Simulation summary

| compound | space group | system | experiment | theory | remark | result |
|---|---|---|---|---|---|---|
| Ta₇Mo | I4/mmm | biaxially strained by +1% in the (001) plane | - | DFT (PBEsol) | doubtful | energy relative to the unstrained cell 3.044 meV/atom |
| ZnCoSe2 | P-4m2 | - | - | r²SCAN+SOC | not the ground state | density of states within about 0.2 eV of the Fermi level 0.100 states/eV per atom; largest spin moment on one atom 2.418 μB; largest orbital moment on one atom, in size 0.101 μB |
| RhCu₅ | P2/m | - | - | r2SCAN meta-GGA | - | bulk modulus 178 GPa |
| BaBi₂ | Fd3̄m | - | - | BLYP | - | formation energy -0.50 eV/atom |
| carborundum (SiC) | P3m1 | +2% [11̄00] uniaxial strain | unstrained SiC (phase not stated): electron mass = 0.6 m_e | GFN1-xTB (tight binding) | - | mean electron effective mass 0.61 m_e |
| CrFe₂Rh | I4/mmm | - | - | DFT (PBEsol) | doubtful | longitudinal speed of sound in a polycrystal 5.456 km/s; transverse speed of sound in a polycrystal 3.498 km/s; elastic Debye temperature 502.6 K |
| ScBiO₃ | Cc | +0.75% [001] uniaxial strain | - | B3PW91 | - | calculated band gap 4.23 eV |
| Ta4Ti3W | P4/mmm | - | - | r²SCAN-L | - | density of states within about 0.2 eV of the Fermi level 1.783 states/eV per atom |